Simulation summary

At the LAK + Landauer transport level, Ti-doped Σ5 (310)[001] symmetric tilt grain boundary in fcc Al (substituting for Al, 3.96 solute atoms per nm²) (remark: the same calculation in r2SCAN missed its lab check on pure metals' clean boundaries; the solute hardly binds there; the solute's site lies off the boundary plane; the solute changed the boundary's structure; may not be converged) shows a RA_doped − RA_clean of 0.498 fΩ m², a specific resistance of 0.848 fΩ m², a mean reflection coefficient for electrons of 54.5 % and a specific Landauer conductance (per unit area) of 0.6421 ×10¹⁵ S/m².
At the optB88-vdW//rev-vdW-DF2 level, AlHI on Al-terminated γ-TiAl(110) (remark: the same calculation in rev-vdW-DF2 missed its lab check; some starts fell apart, so it may be short-lived) shows a ΔE$_{f}$ vs. Al(s) and HI(g) of -2.15 eV.
According to LAK on r2SCAN geometries, an In atom (neighbours O at 2.09, 2.10, 2.19 and 2.19 Å; H at 1.79 Å; nearest metal In at 3.25 Å; 1.79 Å from the defect) at an O vacancy holding one H (charge -1; as H on metal; the missing O was bonded to 3 In; nearest metals In at 1.7 Å, In at 1.9 Å, In at 2.4 Å, Ga at 3.4 Å and In at 3.4 Å) in amorphous indium-gallium oxide (1:1 In:Ga) (remark: such values missed their lab check, which had only other elements; a learned potential made the glass; metals trap two of the electrons, and in HSE06 such forms are almost never as stable as charge +1) has a ¹¹⁵In quadrupole coupling C_Q (eQV_zz/h) of -267 MHz and an EFG asymmetry parameter η of 0.45.
According to HSE06 on r2SCAN geometries, an O atom (bonded to 1 In, 1 Ga and 1 Zn; to 2 In and 1 Zn without the defect; 3.98 Å from the defect) at an O vacancy (charge 0; the missing O was bonded to 2 In and 1 Ga; nearest metals In at 2.0 Å, In at 2.4 Å, Ga at 2.6 Å, Zn at 3.1 Å and In at 3.8 Å) in amorphous In-Ga-Zn-O (In:Ga:Zn = 1:1:2) (remark: such values missed their lab check; a learned potential made the glass) has a ¹⁷O quadrupole coupling constant (C_Q) of 4.59 MHz.
At the HSE06-D3(BJ)//r2SCAN+rVV10 level, the etch step *In + *OH + HBr(g) → *In-Br + H2O(g) (HBr turning OH into H2O, with its Br going to In; once the site has reacted with 1 HBr) on amorphous InGaZnO$_{4}$ at zero adsorbate coverage (1.16 nm² cell) (remark: not checked against measurements; one patch of a glass that a learned potential made; the reference surface relaxed to a lower form) shows an adsorption energy of the unreacted molecule (negative = exothermic) of -0.69 eV.
At the DFT (PBEsol) level, Sn-doped rutile TiO$_{2}$ (2 Sn replacing Ti in 8 formula units) (one quasi-random cell, stress-free) (remark: not checked against measurements) shows an excess energy over the rutile end members, 0.75 TiO$_{2}$ + 0.25 SnO$_{2}$ of 72.9 meV per formula unit.
At the transition-state theory on rev-vdW-DF2//r2SCAN+rVV10 level, tricarbonyl(2,3-dimethylbutadiene)ruthenium adsorbed on a full inhibitor layer of (dimethylamino)trimethylsilane (bound by SiMe3(NMe2) → SiC5H14N* + ½ H2; 1.9 per nm²), less one molecule per cell, on clean Ru(0001) (1.57 nm² cell) (remark: not checked against measurements; with estimated vibrations) shows an Arrhenius E$_{des}$ for intact molecular desorption at 250 °C of 3.58 eV, a base-10 logarithm of the rate constant for desorption of the intact molecule in s⁻¹ at 150 °C of -22.9, a base-10 logarithm of the rate constant for desorption of the intact molecule in s⁻¹ at 250 °C of -14.7 and a base-10 logarithm of the rate constant for desorption of the intact molecule in s⁻¹ at 350 °C of -9.2.
At the r2SCAN on r2SCAN+rVV10 geometries level, an N atom (bonded to 2 C and Zr, and to Ti of the surface; N-C 1.46 Å, N-Zr 2.20 Å, N-surface Ti 2.27 Å) of intact adsorbed ZrCp(NMe2)3 on bare TiN(100) (coverage 0.86 per nm²) shows a ground-state Bader charge of N of -1.29 e, a q$_{Bader}$(N) with the core hole (hole charge included) of -1.22 e and a screening electrons gained by the adsorbate with the core hole (Bader count, which overstates charge transfer) of 0.69.